crystal, space group, case, method, result
Sn3Ge6Si5, "R3m, #160", -, LDA, calculated bandgap 0.0 eV
ScTaN2O, Fmmm, -, GGA-PBEsol, direction-averaged hole mass mh (harmonic mean) 0.331 m_e
D0a Ni3Mo, -, -, LDA (VWN), calculated bandgap 0.0 eV
C13H12Cl2N2OZn, "P-1, #2", at 2 GPa, r2SCAN+rVV10, calculated bandgap 2.3 eV